Calculated properties

formula, space group, case, theory, remark, result
ScAlN2, C2/m, -1% uniaxial strain along [100], r2SCAN, -, longest distance from Sc to its first shell of neighbours 2.273 Å; mean transverse strain 0.170 %
Cs₂PoBrCl₅, I4mm, -, PBEsol, without LO-TO splitting, highest zone-center phonon frequency 273 cm⁻¹
Ca4Co2NiPtN4, Fmmm, -, LDA, -, volume 14.3 Å³ per atom
AlRh6Si4, P-6m2, -, r2SCAN+SOC, -, density of states within about 0.4 eV of the Fermi level 0.373 states/eV per atom
Ta2Ru2VN5, P-6m2, -, SCAN, doubtful: it includes the strain energy of another functional's geometry, formation energy -0.42 eV per atom
KGaS₂, I4/mcm, -, r2SCAN, -, mean electronic relative permittivity 4.322; long-wavelength refractive index (mean over directions) 2.079; birefringence (extraordinary less ordinary index) 0.266
TiNbCoAl₅, P4/mmm, -, r2SCAN, -, density of states within about 0.2 eV of the Fermi level 0.529 states/eV per atom
Ti₂Te, P6₃/mmc, -, PET-OMAD-S (machine-learned potential), -, volume 19.5 Å³ per atom
BaSrS₂O₈, R3̄, external pressure of 10 GPa, r2SCAN, -, volume 12.6 Å³ per atom
HfTa₂VC₂, Pm, in the TiTa₂VC₂ lattice, HSE06, -, computed band gap 0.00 eV
ordered BeTe₀.₇₅Se₀.₂₅, Amm2, (010)-plane biaxial strain: +3%, HSE06, -, volume 22.8 Å³ per atom
VF₃, Pm3̄m, -, OFR2, -, net magnetic moment 0.50 μB per atom
CdMg₃Se₃Te, R3m, -, PBEsol+U, -, mean electron effective mass 0.16 electron masses
BaAg2Sn, R-3m, -, r2SCAN+SOC, -, formation energy -0.36 eV per atom
Nb₇Pt, P4/mmm, -, SG4, -, shear modulus (Hill average) 75.17 GPa; Young's modulus (Hill average) 200.8 GPa; elastic constant C11 310.2 GPa; elastic constant C12 146.8 GPa; elastic constant C13 150.0 GPa; elastic constant C33 320.3 GPa
Li₂SnGeTe₄, Fmm2, -, optB88-vdW, -, volume 32.0 Å³ per atom